DFT results

| Compound | Symmetry | System | Theory | Remark | Result |
|---|---|---|---|---|---|
| Al3AuLa2Zn4 | P-4m2, no. 115 | Cd-on-Al substitution (5-fold site), 1-in-12 replacement | r2SCAN+SOC | - | density of states within about 0.4 eV of the Fermi level 0.457 states/eV per atom |
| A15 GeMo3 | Pm-3n, no. 223 | Na-on-Mo substitution, 1-in-24 replacement | DFT (r2SCAN) | - | density of states within about 0.4 eV of the Fermi level 0.486 states/eV per atom |
| S8Sc6Zr | Fm-3m, no. 225 | neutral Zr antisite on the S site (5-fold site), 30 atoms/cell | HISS | - | density of states within about 0.4 eV of the Fermi level 0.394 states/eV per atom |
| Pd3Se2 | Cmcm | Cl substituting for Se (8-fold site), 1 in 12 | optB86b-vdW | - | density of states within about 0.4 eV of the Fermi level 0.602 states/eV per atom |
| Zr5O8 | R-3m | - | vdW-DF-cx | - | density of states within about 0.4 eV of the Fermi level 0.224 states/eV per atom |
| AuGaZr6 | Pm-3, no. 200 | Si-on-Ga substitution, 1-in-4 replacement | hybrid DFT (HSE06) | - | density of states within about 0.4 eV of the Fermi level 0.687 states/eV per atom |
| Co9Se8 | I4/mmm, no. 139 | - | rev-vdW-DF2 | - | density of states within about 0.4 eV of the Fermi level 0.539 states/eV per atom |
| Al2CoMn2Ni2Pt | P-4m2, no. 115 | Fe-on-Mn substitution, 1-in-8 replacement | DFT-PBEsol | - | density of states within about 0.4 eV of the Fermi level 0.546 states/eV per atom; spin polarisation near the Fermi level -2.90 %; net spin moment of the cell 32.86 μB; largest spin moment on one atom 3.190 μB |
| NiPd3Si4 | Pm, no. 6 | neutral Ni vacancy, 32 atoms/cell | MGGAC | - | density of states within about 0.4 eV of the Fermi level 0.268 states/eV per atom |
| RhSi3Y3 | P-1, no. 2 | neutral Y vacancy (16-fold site), 28 atoms/cell | hybrid DFT (HSE06) | - | density of states within about 0.4 eV of the Fermi level 0.457 states/eV per atom |
| ScZrSi | P4/nmm | neutral Sc-on-Zr antisite, 24-atom cell | r2SCAN+SOC | - | density of states within about 0.4 eV of the Fermi level 0.684 states/eV per atom |
| L12 AuCu3 | Pm-3m | Mn substituting for Cu, 1 in 24 | r2SCAN+rVV10 | - | density of states within about 0.4 eV of the Fermi level 0.302 states/eV per atom; spin polarisation near the Fermi level -5.05 %; net spin moment of the cell 4.387 μB; largest spin moment on one atom 4.172 μB |
| Y4Pd3Cu | Pmm2 | neutral Pd interstitial, 32-atom cell | OFR2 | - | density of states within about 0.4 eV of the Fermi level 0.669 states/eV per atom |
| BiSc4Se2 | P21/m, no. 11 | Sn-on-Bi substitution, 1-in-4 replacement | hybrid DFT (HSE06) | - | density of states within about 0.4 eV of the Fermi level 0.460 states/eV per atom |
| Hf6NiSe2 | P31m, no. 157 | - | TM | - | density of states within about 0.4 eV of the Fermi level 0.609 states/eV per atom |
| AlC2GaTa4 | P-6m2, no. 187 | N-on-C substitution, 1-in-8 replacement | r2SCAN+D3(BJ)-ATM+SOC | - | density of states within about 0.4 eV of the Fermi level 0.339 states/eV per atom |
| Y5Co2Si | Fmmm | - | HSEsol | doubtful: the cell isn't fully relaxed | density of states within about 0.4 eV of the Fermi level 0.663 states/eV per atom |
| C4Mo3NbTi4 | R3m, no. 160 | - | OFR2 | - | density of states within about 0.4 eV of the Fermi level 0.795 states/eV per atom |
| Ag4Al3 | R3, no. 146 | - | hybrid DFT (HSE06) | - | density of states within about 0.4 eV of the Fermi level 0.271 states/eV per atom |
| NbSn2S6 | R-3 | neutral Li interstitial, 36-atom cell | r2SCAN+D3(BJ) | - | density of states within about 0.4 eV of the Fermi level 0.236 states/eV per atom |
| Hf2O | Pnnm, no. 58 | - | DFT (r2SCAN) | - | density of states within about 0.4 eV of the Fermi level 0.318 states/eV per atom; shear modulus (Hill average) 120.1 GPa; Young's modulus (Hill average) 295.5 GPa; Poisson's ratio (Hill average) 0.230; longitudinal speed of sound in a polycrystal 5.029 km/s; transverse speed of sound in a polycrystal 2.978 km/s |
| (100) orthorhombic CaO3V surface | Pnma, no. 62 | film 10.6 angstroms in thickness | DFT (LDA) | - | density of states within about 0.4 eV of the Fermi level 0.315 states/eV per atom; spin polarisation near the Fermi level 39.50 %; largest spin moment on one atom 1.119 μB |
| AlCu5GaZn | Fmm2, no. 42 | - | DFT (r2SCAN) | - | density of states within about 0.4 eV of the Fermi level 0.213 states/eV per atom |
| Cu2La4O | I4/mmm, no. 139 | neutral O vacancy, 35 atoms/cell | BEEF-vdW | - | density of states within about 0.4 eV of the Fermi level 0.983 states/eV per atom |
| CaIn4Mg6 | P-6m2, no. 187 | Cd-on-In substitution (6-fold site), 1-in-12 replacement | DFT-PBEsol | - | density of states within about 0.4 eV of the Fermi level 0.365 states/eV per atom |
| ZrPtAl | P-62c | neutral Zr-on-Pt antisite (next to 6 Al and 3 Zr), 36-atom cell | TM | doubtful: the average over energy may be far from the value at the Fermi level itself, and can even change the other way | density of states within about 0.4 eV of the Fermi level 0.534 states/eV per atom |
| Ge3Ti4W | C2/c, no. 15 | - | DFT (r2SCAN) | - | density of states within about 0.4 eV of the Fermi level 0.675 states/eV per atom |
| AlMnSi | P4/nmm, no. 129 | In-on-Al substitution, 1-in-8 replacement | hybrid DFT (HSE06) | - | density of states within about 0.4 eV of the Fermi level 0.303 states/eV per atom; spin polarisation near the Fermi level -32.98 %; net spin moment of the cell 26.72 μB; largest spin moment on one atom 3.669 μB |
| Pd9Ti2Y | P4/mmm, no. 123 | neutral Y antisite on the Pd site (site 3 of 4), 24 atoms/cell | DFT-PBEsol | - | density of states within about 0.4 eV of the Fermi level 0.452 states/eV per atom |
| Ga2SbY | P4/mmm, no. 123 | - | EV93 | - | density of states within about 0.4 eV of the Fermi level 0.371 states/eV per atom |
| MoNb | Pm-3m, no. 221 | Hf-on-Nb substitution, doped with 6.25% hafnium | DFT (r2SCAN) | - | density of states within about 0.4 eV of the Fermi level 0.717 states/eV per atom |
| MgPt2SrTi | I-4m2, no. 119 | - | DFT-PBEsol | - | density of states within about 0.4 eV of the Fermi level 0.892 states/eV per atom |